Crystal	Symmetry	Case	Method	Remark	Isotropic hyperfine constant a(²⁹Si) [MHz]	Anisotropic ²⁹Si hyperfine constant b (A∥ = a + 2b) [MHz]
diamond cubic Si	Fd-3m	C on Si's site next to interstitial C, charge -1, spin 1/2, about C2v symmetry, nucleus: Si with 4 Si at 2.35 to 2.36 Å, 9.24 Å from the atom with the most spin, mean of 4 alike	PBEsol on HSE06 geometries	rough, as it's sensitive to the k-mesh; the isotropic part lacks core polarization	-6.57	-0.13